DFT results

According to r²SCAN, AgCuZrTe3 (C2/m) has a formation enthalpy of -0.6 eV/atom.
According to r²SCAN, tetragonal Gd-Co-In compound GdCoIn5 (P4/mmm) has a formation enthalpy of -0.3 eV/atom.
According to r²SCAN+rVV10, tetragonal magnesium zinc iron telluride Mg23Zn8FeTe32 (P-42m) has a D_calc of 4.25 g/cm3, a decomposition energy ΔEd (compound minus competing phases) of 23 meV/atom and an energy of cohesion of 3.05 eV/atom.
According to r²SCAN, the (312) surface of tetragonal cobalt boride Co2B (I4/mcm) has a surface energy γ of 2.8 J/m^2.
According to the study of adsorption in HSE06+D4 (starting from r²SCAN's structures), the (110) surface of tetragonal niobium antimonide Nb5Sb4 (I4/m) has an adsorption energy ΔE_H calculated with HSE06+D4 of 0.01 eV, an adsorption energy ΔE_S calculated with HSE06+D4 of -1.18 eV and a HSE06+D4 adsorption energy difference (H minus S) of 1.19 eV.
At the r²SCAN+U level, triclinic Li3Cr2(PO4)2F2 (P-1) shows a B0 of 84 GPa.
According to r²SCAN, the (110) surface of tetragonal magnesium gold germanide Mg5Au4Ge (P4/mmm) has a surface energy γ of 0.8 J/m^2.
According to r²SCAN+D4, tetragonal YBiOSe2 (P4/nmm) has a modulus of rigidity (G) of 25 GPa and a Young's modulus of 67 GPa.